r2SCAN predicts that Ca3AuSi3 (C2/m) has a NN Si–Si separation of 2.33 angstrom, a nearest-neighbour bond length d(Au–Si) of 2.54 angstrom, a nearest-neighbour bond length d(Ca–Si) of 3.06 angstrom and a nearest-neighbour bond length d(Ca–Au) of 3.09 angstrom.